Calculated properties

r2SCAN gives the (110) orthorhombic Ga3MnMg2 surface [Cmcm] (remark: on (110), N next to Mg, H to Mn) a r2SCAN activation energy for dissociation of adsorbed NH3 of 1.52 eV, a ΔE‡_diss from NH3(g) (r²SCAN) of 0.63 eV and a r2SCAN saddle-point energy for NH3 dissociation of 0.631 eV.
r2SCAN gives the (102) stannite ZnCu2SiTe4 surface (remark: on (102), N next to Si, H to Te) a r2SCAN activation energy for dissociation of adsorbed NH3 of 1.08 eV, a r2SCAN saddle-point energy for NH3 dissociation of -0.367 eV and a r2SCAN final-state (FS) energy of NH3 split into neighbouring adsorbates of -0.60 eV.